Calculated properties

orthorhombic Sc3Cu (Pnma, No. 62), Zn dopant on a Cu site (Zn_Cu), 1 out of 8 | BEEF-vdW (remark: doubtful: it includes the strain energy of another functional's geometry) | substitution energy E_sub: -0.07 eV
orthorhombic Ca6IrAg5(010) surface (Cmmm, No. 65), 7.6 Å thick film | DFT-r2SCAN | average nearest-neighbor distance: 3.015 Å | geometric slab thickness excluding atomic radii: 4.972 Å | shortest interatomic contact: 3.004 Å
tetragonal americium(III) oxychloride (AmOCl) (P4/nmm, No. 129), (100) surface plane, 7.9 Å thick film | DFT-PBEsol (remark: doubtful) | average DOS within approximately ±0.2 eV of the Fermi level: 1.346 states/eV per atom | near-EF spin polarization: 100 %
tetragonal CrCoPt2 (P4/mmm, No. 123), neutral Pt-on-Cr antisite defect (Pt_Cr), 32-atom simulation cell | DFT-PBEsol (remark: doubtful) | mean outward displacement of first-shell atoms from the defect site: 0.042 Å | displacement d_max of the most displaced host atom: 0.059 Å
tetragonal CaZn2Si2 (I4/mmm, No. 139) | DFT-PBEsol | calculated VBM–CBM gap: 0.00 eV
monoclinic calcium monoaluminate (CaAl2O4) (P21/m, No. 11), Cd dopant on a Ca site (Cd_Ca), 1 out of 4 | DFT-HSE06 | length of lattice vector a: 5.548 Å | b-axis lattice constant: 3.754 Å | cell parameter along the c axis: 7.046 Å | ⟨d⟩ from the doped site to its 7 NNs: 2.427 Å | per-atom volume change ΔV/V0: -0.318 %
tetragonal Cu4MnTe4 (I-42m, No. 121) | TM | magnetic moment: 0.38 Bohr magnetons per atom
tetragonal Ba5Sr4 (I4/mmm, No. 139), neutral Sr-on-Ba antisite defect (Sr_Ba) (next to 4 Ba and 4 Sr), Ba-rich limit, 27-atom supercell | DFT-PBEsol | defect formation enthalpy ΔHf: -0.02 eV
Y3Se2 (P-3m1), Te substituting for Se, 1 in 14 | r²SCAN+SOC | average DOS within approximately ±0.4 eV of the Fermi level: 0.673 states/eV per atom
monoclinic Ge7Si7C2 (Cm, No. 8), neutral vacant Ge site (Va_Ge) (site 3 of 7), vs. pure elements, 32 atoms/cell | DFT-r2SCAN (remark: doubtful: a label or description may not fit the structure that was computed) | defect formation enthalpy ΔHf: 1.70 eV
trigonal BaIrAlO6 (P312, No. 149), neutral interstitial Ar (Ar_i), 54-atom simulation cell | DFT-HSE06 | calculated width of the largest electronic gap close to EF: 0.892 eV | calculated electronic gap between occupied and empty levels: 0.892 eV
trigonal W2SeTe3 (P-3m1, No. 164), neutral interstitial H (H_i), vs. pure elements, 48 atoms/cell | DFT-r2SCAN (remark: doubtful: it includes the strain energy of another functional's geometry) | defect formation enthalpy ΔHf: 0.79 eV